Q: What does r²SCAN+rVV10 give for Mg$_{4}$Ta$_{2}$Ni$_{3}$Pd$_{3}$ (#123) (on the lattice of Mg4Ta2Pd3Pt3)?
A: The N(E) within ~0.4 eV of E$_{F}$ is 0.565 states/eV per atom.

Q: What does HSE06 give for Pt$_{16}$ZrBi (#12)?
A: The volume is 15.8 Å^3/atom.

Task: estimate the r2SCAN result for LiAg2VS3Se (Cm).
Answer: theoretical E$_{g}$ (direct) 0.823 eV

Task: estimate the MACE-MPA-0 (machine-learned potential) result for TiHfCr (#74).
Answer: lowest zone-center optical phonon frequency (negative if imaginary) 31.95 1/cm

Task: estimate the SOGGA11-X result for Sc2InGa2N5 (P-1).
Answer: theoretical band-gap energy 4.67 eV

Task: estimate the HISS result for HfTe (#129) (+2.4% biaxial strain in the (001) plane).
Answer: theoretical band-gap energy 0.00 eV

Task: estimate the LDA result for ScCrIr$_{6}$ (#123) (on the lattice of TiCrIr6).
Answer: N(E) within ~0.2 eV of E$_{F}$ 0.625 states/eV per atom

Task: estimate the HSE06 result for ZrTiCu (#65) (remark: without LO-TO splitting).
Answer: maximum zone-center phonon frequency (no LO-TO splitting) 261 1/cm

Q: What does PET-MAD-S 1.6+D3(BJ) (machine-learned potential) give for Fr2TiH6 (P-3m1)?
A: The lowest zone-center optical phonon frequency (negative if imaginary) is -205.0 1/cm.

Task: estimate the rVV10 result for AlGa$_{3}$Sn$_{4}$S$_{4}$ (#6) (at 3 GPa) (remark: doubtful: the cells may differ in a second way, such as a distortion that only some of them made, so their differences needn't come from the stated change).
Answer: density 4.954 g cm⁻³, mean nearest-neighbour (NN) spacing 2.449 Å, minimum distance from Sn to its nearest neighbors 2.704 Å, longest Sn–neighbour distance in the first coordination sphere 2.754 Å and volume change -8.850 %

Q: What does GW (G0W0@r²SCAN) give for ilmenite-type ZnGeO3 (R-3)?
A: The theoretical E$_{g}$ (direct) is 4.941 eV.

Task: estimate the r2SCAN result for CaNi$_{2}$As$_{2}$ (#129) (-1.5% biaxial strain in the (001) plane).
Answer: strain perpendicular to the (001) plane 1.487 %